With DFT (r2SCAN), we obtain for the (110) facet of TiW₂CrN₂ [P4mm, tetragonal] (4.2 Å thick film) a surface energy of 2.22 J/m2.

With rigid-ion Morse (force field), we obtain for the (101) surface of ZrGeO4 [I41/a] (4.4 Å film) a surface energy of 1.65 J/m2.

With hybrid DFT (HSE06), we obtain for a neutral indium monovacancy in YSc₂InN₄ [Cmmm, orthorhombic] (periodic cell with 32 atoms) a net spin moment of the cell of 3 μB.

With PET-OMAD-S (machine-learned potential), we obtain for Hf3Ag [Pm-3n] an energy of formation of 0.05 eV/atom.

Calculations on HfMn4Al [F-43m] with mBEEF yield a density of states within about 0.4 eV of the Fermi level of 0.831 states/eV per atom and a spin polarisation near the Fermi level of 16.46 %.

With DFT (r2SCAN), we obtain for Ga12Sn3Sb6Te2S [Fmm2] a volume of 28.7 Å³/atom.

Calculations on YNbN2 [Pnma] with DFT (PBEsol) yield a lowest optical phonon at the zone centre (negative if imaginary) of 115.5 cm⁻¹.

With HISS, we obtain for BaPdSb₂ [Cmcm, orthorhombic] a calculated band gap of 0.00 eV.

With DFT (PBEsol), we obtain for silicon replacing antimony (site 2 of 4) in a sheet of ordered Sb₂Se₁.₅Te₁.₅ (1/8 substitution) (remark: doubtful: the moment doesn't fit the electron count, so bands are partly filled on this k-mesh) a net spin moment of the cell of 0.778 μB and a largest spin moment on one atom of 0.108 μB.

With DFT (r2SCAN), we obtain for the (010) facet of Tl₅BiSe₄ [C2/m, monoclinic] (8.6 Å thick film) an ionization energy of 4.78 eV.

Calculations on ordered HfSi₀.₇₅Ge₀.₂₅ [Pm3̄m, cubic] with RPA@r2SCAN yield an energy of formation of -0.50 eV/atom.

With DFT (PBEsol), we obtain for the (100) facet of HfSnSe₂Te₂ [C2/m, monoclinic] (12.4 Å thick film) a density of states within about 0.2 eV of the Fermi level of 0.392 states/eV per atom.

Calculations on a free-standing 2D crystal of TaSnSe₄ [C2/m, monoclinic] (1-layer-thick film) with vdW-DF-C09 (remark: doubtful) yield a work function of 5.41 eV.

With HSEsol+SOC, we obtain for Ca₂LaYIr₂Zn₂ [C2, monoclinic] a calculated band gap of 0.00 eV.

With TASK, we obtain for KMg₄Bi₃ [R3̄m, rhombohedral] a calculated band gap of 1.29 eV.

With SOGGA, we obtain for the (100) surface of Pd3Sn [I4/mmm] (6.1 Å film) a work function of 4.65 eV.